We ran PBEsol on HSE06 geometries on a W substitutional on Hf (W_Hf) in polar orthorhombic HfO2 (No. 29) (charge +1, spin 1/2, about C1 symmetry, nucleus: Hf with 7 O at 2.03 to 2.26 Å, 3.48 Å from the atom with the most spin) (remark: the electron may be partly the host's own) and found that its Voronoi spin population of the atom is 0.004 electrons.
When a Co substitutional on Si (Co_Si) in 3C-SiC (No. 216) (3C polytype, charge -1, spin 2, about D2d symmetry, nucleus: C with 4 Si at 1.87 to 1.89 Å, 4.77 Å from the atom with the most spin, mean of 8 alike) is calculated with r2SCAN on HSE06 geometries, the Voronoi spin population of the atom is 0.017 electrons.